Task: estimate the BLYP result for RuPtRhAl3 [Amm2].
Answer: heat of formation -0.76 eV per atom

Q: What does MACE-MPA-0 (machine-learned potential) give for silver aluminum telluride (AgAlTe$_{2}$) [R$\bar{3}$m, No. 166]?
A: The heat of formation is -0.25 eV per atom.

Q: What does MS0 give for cesium arsenide (Cs$_{3}$As) [Fm$\bar{3}$m, No. 225]?
A: The heat of formation is -0.27 eV per atom.

Task: estimate the rSCAN result for Al$_{3}$Ru$_{2}$Ti [P4/mmm, No. 123].
Answer: heat of formation -0.64 eV per atom

Task: estimate the HSE result for MgPt6Sn [P4/mmm].
Answer: heat of formation -0.62 eV per atom

Q: What does HSE give for Cd$_{3}$MgSeTeS$_{2}$ [Amm2, No. 38]?
A: The heat of formation is -0.86 eV per atom.

Q: What does PET-OMat-S (machine-learned potential) give for Ga$_{3}$Pd$_{2}$Sr [P6/mmm, No. 191]?
A: The heat of formation is -0.61 eV per atom.

Task: estimate the r2SCAN+D3(BJ) result for AlIrTaLi [F$\bar{4}$3m, No. 216].
Answer: heat of formation -0.76 eV per atom

Q: What does r²SCAN give for SnAg$_{2}$CoSe$_{4}$ [I$\bar{4}$, No. 82] (remark: not the ground state)?
A: The heat of formation is -0.32 eV per atom.

Q: What does r²SCAN give for GaAlNP [Cc]?
A: The heat of formation is -0.74 eV per atom.

Task: estimate the SG4 result for InCuBa [P$\bar{6}$m2, No. 187].
Answer: heat of formation -0.14 eV per atom

Task: estimate the GGA-PBEsol result for AlY$_{3}$O [Pm$\bar{3}$m, No. 221].
Answer: heat of formation -1.47 eV per atom

Q: What does r²SCAN give for SnAl$_{7}$Ba$_{2}$ [P$\bar{4}$m2, No. 115]?
A: The heat of formation is -0.29 eV per atom.

Task: estimate the TM result for PdPtHf$_{2}$ [Cmmm, No. 65].
Answer: heat of formation -0.76 eV per atom

Q: What does r²SCAN give for MoWHfTa [F$\bar{4}$3m, No. 216]?
A: The heat of formation is 0.00 eV per atom.

Q: What does RPA@r2SCAN give for YCdAsSe [R3m, No. 160]?
A: The heat of formation is -0.94 eV per atom.

Q: What does TM give for BiZrTi [I4/mmm, No. 139]?
A: The heat of formation is -0.24 eV per atom.

Task: estimate the r²SCAN result for Ir$_{2}$BaO$_{6}$ [P$\bar{3}$1m, No. 162].
Answer: heat of formation -1.40 eV per atom

Q: What does HSE give for Nb$_{2}$SrBa$_{3}$O$_{9}$ [P$\bar{3}$m1, No. 164]?
A: The heat of formation is -2.99 eV per atom.

Q: What does PET-MAD-S 1.6 (machine-learned potential) give for TaGeSe2 [P-6m2]?
A: The heat of formation is -0.48 eV per atom.

Q: What does HSE give for Ga$_{3}$AuSc$_{2}$ [P3m1, No. 156]?
A: The heat of formation is -0.74 eV per atom.

Q: What does PET-OMAD-S (machine-learned potential) give for AgCa$_{2}$Si [Fm$\bar{3}$m, No. 225]?
A: The heat of formation is -0.36 eV per atom.

Task: estimate the GGA-PBEsol result for yttrium niobate (YNbO$_{4}$) [Cmc2$_{1}$, No. 36].
Answer: heat of formation -3.15 eV per atom

Q: What does r²SCAN give for BiTl$_{2}$YSeS$_{3}$ [Pm, No. 6]?
A: The heat of formation is -1.11 eV per atom.

Task: estimate the r²SCAN result for K$_{2}$RbP [Fm$\bar{3}$m, No. 225].
Answer: heat of formation -0.31 eV per atom

Q: What does HSE give for VWSiN [Pmm2, No. 25] (remark: doubtful: it includes the strain energy of another functional's geometry)?
A: The heat of formation is -0.28 eV per atom.

Q: What does r2SCAN+SOC give for Ti$_{3}$Si$_{2}$ [P4/mbm, No. 127]?
A: The heat of formation is -0.81 eV per atom.

Q: What does SCAN give for Ta2NbMoP4 [Pmm2] (remark: doubtful: it includes the strain energy of another functional's geometry)?
A: The heat of formation is -0.91 eV per atom.

Q: What does GAM give for Ag2ZnPbSe4 [I-4]?
A: The heat of formation is -0.21 eV per atom.

Task: estimate the OFR2 result for Ba3LaN4 [I4/mmm] (remark: doubtful: it includes the strain energy of another functional's geometry).
Answer: heat of formation -0.57 eV per atom

Q: What does r2SCAN+D3(BJ) give for SbSeBr [R3m]?
A: The heat of formation is -0.54 eV per atom.

Q: What does r²SCAN give for PdCsO$_{6}$I [P312, No. 149]?
A: The heat of formation is -0.75 eV per atom.